Formula & Symmetry & Case & Functional & Remark & Result \\
\hline
N on O's site in amorphous Ga-Zn oxide (Ga:Zn = 1:1) & - & mean over 3 sites with 1 Ga + 3 Zn around the replaced O & DFT-HSE06 & a learned potential made the glass; not checked against measurements, and a related check on crystals missed; a single hole may be bound too weakly & (1+/0) level's depth below the conduction band minimum 1.18 eV; (0/1−) level's depth below the conduction band minimum 1.30 eV; (1+/0) level relative to the valence band maximum 1.59 eV; (0/1−) level relative to the valence band maximum 1.47 eV \\
O interstitial in amorphous In-Ga-Zn-O (In:Ga:Zn = 2:3:1) & - & where the defect of charge 0 is a peroxide species, first O coordinated to Ga at 2.09 Å and In at 2.26 and 2.42 Å, second to In at 2.18 and 2.28 Å & DD-PBE0 & a learned potential made the glass; not checked against measurements, and a related check on crystals missed; a single hole may be bound too weakly; one site in one model; includes a lasting rearrangement of the glass; a lower form of another sort isn't counted & (0/1−) level's depth below the conduction band minimum 1.22 eV; (1−/2−) level's depth below the conduction band minimum 2.15 eV; (0/1−) level relative to the valence band maximum 2.63 eV; (1−/2−) level relative to the valence band maximum 1.70 eV \\
oxygen interstitial (O_i) in amorphous Ga$_2$O$_3$ & - & where at net charge 0 the defect is a peroxide dumbbell, its two O ends bound to Ga at 1.95/1.97 Å and 1.91/2.03 Å respectively & DFT-HSE06 & a learned potential made the glass; not checked against measurements, and a related check on crystals missed; a single hole may be bound too weakly; one site in one model; includes a lasting rearrangement of the glass & (1−/2−) level's depth below the conduction band minimum 2.04 eV; (1−/2−) level relative to the valence band maximum 1.54 eV \\
amorphous indium gallium oxide (In:Ga = 1:1 in atomic ratio) with interstitial oxygen & - & at the position where it settles into a peroxide moiety at charge 0, one O threefold coordinated by In at 2.26, 2.31 and 2.41 Å, the other twofold at 2.16 and 2.30 Å & DFT-HSE06 & a learned potential made the glass; not checked against measurements, and a related check on crystals missed; the RPA puts such levels lower in energy; one site in one model & (0/2−) level's depth below the conduction band minimum 1.10 eV \\
O interstitial in amorphous In-Ga-Zn-O (In:Ga:Zn = 3:1:2) & - & site hosting a peroxo group at defect charge 0, one O having Zn and In neighbors at 1.93 and 2.44 Å respectively, its partner three In at 2.27, 2.31 and 2.32 Å & DFT-r2SCAN & a learned potential made the glass; not checked against measurements, and a related check on crystals missed; a single hole may be bound too weakly; one site in one model; includes a lasting rearrangement of the glass; a lower form of another sort isn't counted; the holes would rather be in the valence band & (1−/2−) level's depth below the conduction band minimum 1.26 eV; (1−/2−) level relative to the valence band maximum -0.06 eV \\
amorphous gallium zinc oxide (1:5 Ga:Zn) with one O replaced by F & - & on O site, pre-defect bond distances 1.87 Å to Ga and 2.02/2.03/2.12 Å to Zn & HSE06 (relaxed in HSE06) & a learned potential made the glass; not checked against measurements; one site in one model; one of its charges may have a lower form; the ion has left its site, so it's more like an interstitial near a neutral vacancy; includes a lasting rearrangement of the glass & (1+/1−) level's depth below the conduction band minimum -0.63 eV \\
O interstitial in amorphous InGaZnO$_4$ (cooling rate 270 K/ps) & - & at a site where it sits at charge 0 as a peroxide ion, one O bonded to In at 2.15 and 2.21 Å and Zn at 2.36 Å, the other O to Zn at 1.99 and 2.12 Å & DFT-HSE06 & a learned potential made the glass; not checked against measurements, and a related check on crystals missed; the RPA puts such levels lower in energy; one site in one model & (0/2−) level's depth below the conduction band minimum 0.89 eV \\
amorphous indium zinc oxide (1:5 In:Zn) with one O replaced by Cl & - & at an O site with original Zn–O bond lengths of 1.96, 1.99, 2.01 and 2.09 Å & HISS & a learned potential made the glass; not checked against measurements; one site in one model; one of its charges may have a lower form; the ion has left its site, so it's more like an interstitial near a neutral vacancy; includes a lasting rearrangement of the glass & (1+/1−) level's depth below the conduction band minimum -1.09 eV \\
missing oxygen atom in amorphous Ga-Sn oxide with an Ga-to-Sn atomic ratio of 1:1 & - & averaged over sites & HISS & a learned potential made the glass; not checked against measurements; some of its traps are shallow in r2SCAN, and may ionise in a larger cell; at some sites another trap is over 1 eV lower & (2+/0) level's depth below the conduction band minimum 0.24 eV; CTL (+2/0) depth from the CBM, including any downhill hop at each charge 0.16 eV; +2/0 transition level below the conduction band, with both charges kept at one site 0.49 eV \\
amorphous indium germanium oxide (In:Ge = 5:1 in atomic ratio) with interstitial hydrogen & - & 155-atom cell, configuration 5 & HSE06 (relaxed in HSE06) & a learned potential made the glass; not checked against measurements; the RPA puts such levels lower in energy & energy below the CB edge at which the formation energies of the most stable +1 site and the most stable -1 site cross (hydride only for charge -1) -1.13 eV; energy separation E$_C$ − E$_T$ for the +1/-1 transition between the lowest-energy sites of the two charge states -0.61 eV \\
interstitial O in amorphous In-Ga-Zn oxide (In:Ga:Zn = 1:1:2) & - & at a site where it rests at charge 0 as a peroxide ion, with O bonded to Ga at 1.89 Å, Ga at 1.97 Å, and O bonded to Zn at 2.10 Å, In at 2.14 Å & HISS & a learned potential made the glass; not checked against measurements, and a related check on crystals missed; a single hole may be bound too weakly; one site in one model; includes a lasting rearrangement of the glass; a lower form of another sort isn't counted & (1−/2−) level's depth below the conduction band minimum 1.99 eV; (1−/2−) level relative to the valence band maximum 1.48 eV \\
sinoite (Si$_2$ON$_2$) & - & Co$_{\mathrm{i}}$ & DFT-HSE06 & a lower state may be missing; less sure for a partly filled d or f shell; a charge may not be stable; the carriers may be the host's own; the host's gap may be too narrow; this method missed its lab check & (2−/3−) level's depth below the conduction band minimum 0.10 eV \\
H interstitial in amorphous In-Sn-Zn-O (In:Sn:Zn = 1:1:1) & - & 150-atom cell, configuration 2 & HSE06 (relaxed in HSE06) & a learned potential made the glass; not checked against measurements; the RPA puts such levels lower in energy & energy below the CB edge at which the formation energies of the most stable +1 site and the most stable -1 site cross (hydride only for charge -1) -1.20 eV; energy separation E$_C$ − E$_T$ for the +1/-1 transition between the lowest-energy sites of the two charge states -0.67 eV \\
interstitial H in amorphous In-Si-Zn oxide (In:Si:Zn = 3:1:2) & - & mean over sites & DFT-r2SCAN & a learned potential made the glass; not checked against measurements; the RPA puts such levels lower in energy; some of its traps are shallow in r2SCAN, and may ionise in a larger cell & (1+/1−) level's depth below the conduction band minimum -0.75 eV; CTL (+1/-1) depth from the CBM, including any downhill hop at each charge -0.75 eV \\
α-GeSe & #62 & Zr$_{\mathrm{Ge}}$ & DD-RSH-CAM & a less sure level; less sure for a partly filled d or f shell & (1+/0) level's depth below the conduction band minimum 0.10 eV \\
single O$_2$ molecule in an interstitial position in amorphous 2:1 Ga-Zn oxide & - & at the edge of a void, where it stays an S = 1 O$_2$ molecule at net charge 0, neither O attached to a metal atom & HSE06 (relaxed in HSE06) & a learned potential made the glass; not checked against measurements, and a related check on crystals missed; one site in one model & (0/1−) level's depth below the conduction band minimum 0.43 eV; (1−/2−) level's depth below the conduction band minimum 0.93 eV \\